Simulation summary

We ran EAM (force field) on a (001)-oriented surface of MoCoNi₂ (#63) (slab thickness = 6.2 Å) and found that its E_surf is 1.73 J/m2.

When a (110)-oriented surface of MgVCo₂ (#123) (slab thickness = 8.1 Å) is calculated with r2SCAN+rVV10 (remark: doubtful: it includes the strain energy of another functional's geometry), the E_surf is 2.35 J/m2.

We ran r2SCAN+SOC on the (101) surface of Hf4CuP (P4/mcc) (4.0 Å film) (remark: doubtful: it includes the strain energy of another functional's geometry) and found that its E_surf is 1.91 J/m2.

We ran r²SCAN on a (010)-oriented surface of Pb₃SnS₄ (#12) (slab thickness = 6.2 Å) and found that its E_surf is 0.56 J/m2.

When a (101̄0)-oriented surface of Nb₄V₂C₃ (#157) (slab thickness = 18.2 Å) is calculated with HISS (remark: doubtful: it includes the strain energy of another functional's geometry), the E_surf is 3.42 J/m2.

We ran PBEsol on a (110)-oriented surface of LiMgPdSn (#216) (slab thickness = 6.8 Å) and found that its E_surf is 0.98 J/m2.

When the (11-20) surface of BaAgSi (P63/mmc) (4.4 Å film) is calculated with LDA (remark: doubtful: it includes the strain energy of another functional's geometry), the E_surf is 0.97 J/m2.

When a (001)-oriented surface of ScBN₂ (#12) (slab thickness = 9.8 Å) is calculated with PBEsol, the E_surf is 0.27 J/m2.